First-principles data

Compound	System	Method	Remark	C 1s binding energy (referenced to the vacuum level of the adsorbate-free surface, calibrated to one measured line) [eV]
amorphous SiO₂ surface with OH at an areal density of 4.1 nm⁻²	C atom (in C7H11HfN; bonded to 3 H and N; one of 2 alike) of the adsorbed product of the step O-H* + O-Hf(C5H5)(NMe2)2* → (O)2Hf(C5H5)(NMe2)* + HNMe2 (earlier: HfCp(NMe2)3 binds at O-H and loses NMe2 as HNMe2), coverage = 0.69/nm2	PBEsol ΔSCF on r2SCAN+rVV10 geometries	its lab check passed, but had no case like this; one small patch, and a learned potential made the glass; the surface is metastable, as it has a lower form; the product may have lower forms	291.19